DFT results

Cr3SiB4 (space group Pmmm) by r²SCAN → lowest zone-centre optical mode frequency 183 1/cm, highest Γ-point phonon frequency without LO–TO splitting 939 1/cm
BaSn3S4 (space group P21/c), (010) surface by r2SCAN+rVV10 → ionisation energy 4.14 eV
RhAs (space group Pnma) by GGA-PBEsol → 300 K nanowire resistivity for a square cross section 8 nm on a side 58.3 micro-ohm cm
MnCu4Sn (space group F-43m) by r²SCAN → enthalpy of formation -0.04 eV/atom